Calculated properties

B3LYP-D4/C-PCM gives the first intermediate in the aqueous cleavage of the Si-Ge bond of SiH2-Ge on an edge of a ten-atom cage cut from silicon and capped with H, as on a (100) face, with Si elsewhere (a cluster model of SiGe) by HF (3 further explicit waters, etchant at 1 mol/L, associative path; at this point: adduct) a length of the Si–Ge bond to the leaving group of 2.573 Å, a new-bond length d(Si–F) of 1.830 Å and an angle between the newly bound group and the leaving group at the reaction center of 173 °.